First-principles data

## Ti10Sn2C9 (R-3m)
DFT-r2SCAN results
formation energy: -0.88 eV/atom

## Tm-Lu-Al compound TmLu$_{3}$Al$_{8}$ (Pmmm, No. 47)
DFT-r2SCAN results
formation energy: -0.51 eV/atom